Within DFT-PBE, ordered Ga0.5Al0.5As in P3m1, No. 156 is found to have a V/N of 23.7 Å^3/atom.